Calculated properties

InGa2PAs2 (Imm2), -1% biaxial strain in the (001) plane by PBEsol -> longest Ga bond length in the first coordination shell 2.453 Å, strain perpendicular to the (001) plane 0.955 %
GaAlO3 (Cm), at 1.5 GPa by PBEsol -> longest Ga bond length in the first coordination shell 2.075 Å, change in cell volume -0.814 %
CuGaSe2 (Pmn21), +1% biaxial strain in the (100) plane by LDA -> longest Ga bond length in the first coordination shell 2.491 Å, strain perpendicular to the (100) plane -0.869 %
monoclinic GaNbSe$_{4}$ (#10), (100)-plane biaxial strain: +0.8% by PBE+D3(BJ) -> longest Ga bond length in the first coordination shell 2.766 Å, strain perpendicular to the (100) plane -0.907 %
orthorhombic InGa$_{2}$N$_{3}$ (#36), uniaxial strain ε = -1.5% along [100] by PBEsol -> longest Ga bond length in the first coordination shell 1.973 Å
monoclinic Hg$_{11}$Ga$_{4}$P$_{4}$Cl$_{16}$ (#12), uniaxial strain ε = -2% along [001] by LDA -> longest Ga bond length in the first coordination shell 2.189 Å, average Poisson strain 1.022 %
orthorhombic Ga$_{2}$AlAs$_{3}$ (#44), uniaxial strain ε = +0.8% along [010] by PBE -> longest Ga bond length in the first coordination shell 2.498 Å, average Poisson strain -0.181 %
orthorhombic GaTa (#65) by PBE -> longest Ga bond length in the first coordination shell 3.059 Å
monoclinic Li$_{2}$Ga$_{2}$Se$_{3}$S (#8), (001)-plane biaxial strain: +2% by PBEsol -> longest Ga bond length in the first coordination shell 2.552 Å, strain perpendicular to the (001) plane -1.915 %
monoclinic YScGaN$_{3}$ (#8), (001)-plane biaxial strain: -1% by PBEsol -> longest Ga bond length in the first coordination shell 2.389 Å, strain perpendicular to the (001) plane 0.581 %
orthorhombic In$_{2}$Ga$_{2}$SeTe$_{3}$ (#42), 4.5 GPa by PBE -> longest Ga bond length in the first coordination shell 2.663 Å, change in cell volume -13.57 %
GaAlAs2 (Cm), +0.75% uniaxial strain along [100] by PBEsol -> longest Ga bond length in the first coordination shell 2.477 Å, average Poisson strain -0.156 %
orthorhombic Ga$_{5}$AlP$_{3}$As$_{3}$ (#25), uniaxial strain ε = +2% along [001] by PBEsol -> longest Ga bond length in the first coordination shell 2.443 Å, average Poisson strain -0.601 %
inverse spinel magnesium gallate (#74), uniaxial strain ε = -2.4% along [010] by r2SCAN -> longest Ga bond length in the first coordination shell 1.998 Å, average Poisson strain 0.645 %
orthorhombic Ga$_{2}$AlB$_{2}$N$_{5}$ (#44), (001)-plane biaxial strain: -2.4% by rVV10 -> longest Ga bond length in the first coordination shell 1.932 Å, strain perpendicular to the (001) plane 1.705 %
orthorhombic KYGa$_{2}$Sb$_{2}$ (#25) by PBE -> longest Ga bond length in the first coordination shell 2.776 Å